| Crystal | Space group | Case | Theory | Remark | Conduction band minimum below the vacuum level [eV] |
|---|---|---|---|---|---|
| monoclinic C14H14Cl2N4Pb (001) surface | P2/c, No. 13 | top layer Cl (out of CCl), then H, Pb, C, NH, CCl and H, from the bulk band edges | r2SCAN+rVV10 | - | 4.33 |
| hexagonal Sr6GaN5 (10-11) surface | P63/mcm, No. 193 | top layer GaN, then Sr, from the bulk band edges | HSE06 | - | 1.93 |
| half-Heusler DyNiBi (100) surface | - | top layer Ni, then DyBi, from the bulk band edges | r2SCAN | 4f levels left out | 3.43 |
| rhombohedral Cd5Te4S (01-120) surface | R3m, No. 160 | top layer Cd5Te4S, then Cd5Te4S, from the bulk band edges | HSE06 | - | 4.49 |
| nowackiite (Cu6Zn3As4S12) | - | (01-12) face, top layer CuS, then CuS and Zn, from the bulk band edges | HSE06 | - | 3.91 |
| monoclinic TmTaO4 (001) surface | P2/c, No. 13 | top layer half a layer of O, then half a layer of O and O, from the bulk band edges | HSE06 | 4f levels left out | 3.12 |
| MgSnSb2 | I-42d | (101) surface, ending in half a plane of Sb over Mg, Sb and Sn, from the bulk band edges | r2SCAN+rVV10 | - | 3.71 |
| cubic LaScF6 (100) surface | Fm-3m, No. 225 | top layer F, then LaScF4, from the bulk band edges | HSE06 | - | 2.86 |
| trigonal Li2ZrF6 (10-10) surface | P-31m, No. 162 | top layer LiF2, then ZrF2, from the bulk band edges | r2SCAN | - | 1.86 |
| orthorhombic Cs2PdBi2 (010) surface | Cmcm, No. 63 | top layer Cs, then Cs and 2 Bi, from the bulk band edges | r2SCAN+rVV10 | - | 1.76 |
| K2CoCl4 | P21/c | (001) surface, ending in K over Cl, from the bulk band edges | r2SCAN+U+rVV10 | - | 2.24 |
| rhombohedral LaSb5O12 (0001) surface | R-3m, No. 166 | top layer half a layer of La, then Sb, from the bulk band edges | r2SCAN | - | 2.30 |